| crystal | symmetry | case | theory | remark | separation of atomic planes 1 and 2 from the top after relaxation [Å] | separation of atomic planes 2 and 3 from the top after relaxation [Å] | separation of atomic planes 3 and 4 from the top after relaxation [Å] |
|---|---|---|---|---|---|---|---|
| nickel monoaluminide | Pm-3m | free-standing 1.82 nm thick (110) film, 9 atomic layers, with 8.6 O atoms/nm² adsorbed in an ordered layer on the top face | DFT-r2SCAN | - | 2.085 | 2.016 | 2.033 |
| NbAs | I41md | free-standing 1.18 nm thick (001) film, 8 atomic layers, unlike faces with the top one Nb-terminated, with 8.3 H atoms/nm² adsorbed in an ordered layer on the top face | DFT-r2SCAN | magnetic here, unlike the bulk, perhaps spuriously | 0.921 | 1.973 | 0.986 |
| copper | Fm-3m | free-standing 1.07 nm thick (100) film, 6 atomic layers, with 7.8 O atoms/nm² adsorbed in an ordered layer on the top face | DFT-r2SCAN | - | 1.897 | 1.787 | 1.804 |
| molybdenum disilicide | I4/mmm | free-standing 0.78 nm thick (001) film, 6 atomic layers, both faces Si-terminated and cut 1.29 Å above the next Mo layer, with 9.7 H atoms/nm² adsorbed in an ordered layer on the top face | DFT-r2SCAN | - | 1.328 | 1.261 | 1.278 |